Task: estimate the B2GP-PLYP-D3(BJ)//ωB97X-D3(BJ) result for the gas-phase dissociation Pt(CO)2(OH2) → Pt(CO)2 + H2O (remark: not checked against measurements).
Answer: bond dissociation energy at 0 K 0.12 eV

Q: What does CCSD(T)//ωB97X-D3(BJ) give for the reaction TaH2Cl3(g) → TaHCl3(g) + H(g) (remark: not checked against measurements)?
A: The bond dissociation energy at 0 K is 2.57 eV.

Task: estimate the B2GP-PLYP-D3(BJ)//ωB97X-D3(BJ) result for the reaction BBrI2(g) → BI2(g) + Br(g) (remark: not checked against measurements).
Answer: bond dissociation energy at 0 K 4.13 eV

Task: estimate the B2GP-PLYP-D3(BJ)//ωB97X-D3(BJ) result for the gas-phase dissociation BMe2(NEt2) → BMe(NEt2) + CH3 (remark: not checked against measurements).
Answer: bond dissociation energy at 0 K 4.27 eV

Task: estimate the PBE0-D3(BJ)//ωB97X-D3(BJ) result for the gas-phase dissociation GaH(OEt) → Ga(OEt) + H (remark: not checked against measurements).
Answer: bond dissociation energy at 0 K 1.05 eV

Q: What does B2GP-PLYP-D3(BJ)//ωB97X-D3(BJ) give for the reaction CaCl2(g) → CaCl(g) + Cl(g) (remark: not checked against measurements)?
A: The bond dissociation energy at 0 K is 4.81 eV.

Q: What does ωB97M-V//ωB97X-D3(BJ) give for the gas-phase dissociation SiCpCl → SiCl + Cp (remark: not checked against measurements)?
A: The bond dissociation energy at 0 K is 3.23 eV.

Task: estimate the CCSD(T)//ωB97X-D3(BJ) result for the gas-phase dissociation AsOF2 → AsOF + F (remark: not checked against measurements).
Answer: bond dissociation energy at 0 K 2.37 eV

Task: estimate the B2GP-PLYP-D3(BJ)//ωB97X-D3(BJ) result for the gas-phase dissociation Hf(NCO)2 → Hf(NCO) + NCO (remark: not checked against measurements).
Answer: bond dissociation energy at 0 K 5.56 eV

Task: estimate the CCSD(T)//ωB97X-D3(BJ) result for the reaction ZnHF(g) → ZnH(g) + F(g) (remark: not checked against measurements).
Answer: bond dissociation energy at 0 K 5.59 eV

Task: estimate the PBE0-D3(BJ)//ωB97X-D3(BJ) result for the reaction Fe(CO)3(g) → Fe(CO)2(g) + CO(g) (remark: not checked against measurements).
Answer: bond dissociation energy at 0 K 1.50 eV

Q: What does PBE0-D3(BJ)//ωB97X-D3(BJ) give for the gas-phase dissociation GeMe3(OtBu) → GeMe3 + OtBu (remark: not checked against measurements)?
A: The bond dissociation energy at 0 K is 3.82 eV.

Q: What does CCSD(T)//ωB97X-D3(BJ) give for the reaction ScCl3(OH2)(g) → ScCl3(g) + H2O(g) (remark: not checked against measurements)?
A: The bond dissociation energy at 0 K is 1.31 eV.

Q: What does PBE0-D3(BJ)//ωB97X-D3(BJ) give for the gas-phase dissociation PO2I → POI + O (remark: not checked against measurements)?
A: The bond dissociation energy at 0 K is 4.96 eV.

Task: estimate the PBE0-D3(BJ)//ωB97X-D3(BJ) result for the gas-phase dissociation InF3(PMe3) → InF2(PMe3) + F (remark: not checked against measurements).
Answer: bond dissociation energy at 0 K 4.70 eV

Q: What does B2GP-PLYP-D3(BJ)//ωB97X-D3(BJ) give for the gas-phase dissociation ZrCpMe2 → ZrCpMe + CH3 (remark: not checked against measurements)?
A: The bond dissociation energy at 0 K is 2.96 eV.

Task: estimate the ωB97M-V//ωB97X-D3(BJ) result for the reaction Ni(CO)2(PH3)(g) → Ni(CO)2(g) + PH3(g) (remark: not checked against measurements).
Answer: bond dissociation energy at 0 K 1.08 eV

Q: What does ωB97M-V//ωB97X-D3(BJ) give for the gas-phase dissociation ZnEt(tBu) → ZnEt + tBu (remark: not checked against measurements)?
A: The bond dissociation energy at 0 K is 2.48 eV.

Task: estimate the B2GP-PLYP-D3(BJ)//ωB97X-D3(BJ) result for the gas-phase dissociation SiEt2 → SiEt + C2H5 (remark: not checked against measurements).
Answer: bond dissociation energy at 0 K 2.89 eV

Task: estimate the CCSD(T)//ωB97X-D3(BJ) result for the gas-phase dissociation Re(OH)2 → Re(OH) + OH (remark: not checked against measurements; a ground state's spin is unsure).
Answer: bond dissociation energy at 0 K 4.49 eV

Q: What does r2SCAN-D4//ωB97X-D3(BJ) give for the gas-phase dissociation CF3CF=CHF → CF3CFCF + H (parent molecule: (Z)-1,2,3,3,3-pentafluoropropene) (remark: not checked against measurements)?
A: The bond dissociation energy at 0 K is 4.72 eV.

Task: estimate the B2GP-PLYP-D3(BJ)//ωB97X-D3(BJ) result for the gas-phase dissociation SiH2(NHMe2) → SiH(NHMe2) + H (remark: not checked against measurements).
Answer: bond dissociation energy at 0 K 3.25 eV

Task: estimate the B2GP-PLYP-D3(BJ)//ωB97X-D3(BJ) result for the gas-phase dissociation SeH(OtBu) → SeH + OtBu (remark: not checked against measurements).
Answer: bond dissociation energy at 0 K 2.22 eV

Q: What does B2GP-PLYP-D3(BJ)//ωB97X-D3(BJ) give for the gas-phase dissociation HfFCl2 → HfCl2 + F (remark: not checked against measurements; spin-contaminated)?
A: The bond dissociation energy at 0 K is 6.80 eV.

Task: estimate the PBE0-D3(BJ)//ωB97X-D3(BJ) result for the fragmentation of LaCl into lanthanum and chlorine atoms in the vapor phase (remark: not checked against measurements; includes a large, rough spin-orbit shift; a ground state's spin is unsure; an atom's spin-orbit lowering may be too small).
Answer: bond dissociation energy at 0 K 5.08 eV

Task: estimate the CCSD(T)//ωB97X-D3(BJ) result for the gas-phase dissociation GaMe(NMe3) → Ga(NMe3) + CH3 (remark: not checked against measurements).
Answer: bond dissociation energy at 0 K 2.65 eV

Q: What does B2GP-PLYP-D3(BJ)//ωB97X-D3(BJ) give for the gas-phase dissociation InMe(NH3) → InMe + NH3 (remark: not checked against measurements)?
A: The bond dissociation energy at 0 K is 0.32 eV.

Task: estimate the B2GP-PLYP-D3(BJ)//ωB97X-D3(BJ) result for the gas-phase dissociation RhCl(CO)2 → RhCl(CO) + CO (remark: not checked against measurements; a ground state's spin is unsure).
Answer: bond dissociation energy at 0 K 2.10 eV

Task: estimate the r2SCAN-D4//ωB97X-D3(BJ) result for the gas-phase dissociation ZrCl(OEt) → Zr(OEt) + Cl (remark: not checked against measurements; a ground state's spin is unsure).
Answer: bond dissociation energy at 0 K 5.38 eV

Q: What does r2SCAN-D4//ωB97X-D3(BJ) give for the reaction Co(PF3)3(g) → Co(PF3)2(g) + PF3(g) (remark: not checked against measurements; the double hybrid and the other functionals disagree)?
A: The bond dissociation energy at 0 K is 1.80 eV.

Task: estimate the ωB97M-V//ωB97X-D3(BJ) result for the gas-phase dissociation AlMe(OH) → AlMe + OH (remark: not checked against measurements).
Answer: bond dissociation energy at 0 K 3.83 eV

Task: estimate the PBE0-D3(BJ)//ωB97X-D3(BJ) result for the gas-phase dissociation ReO2Me → Re(O)Me + O (remark: not checked against measurements).
Answer: bond dissociation energy at 0 K 6.72 eV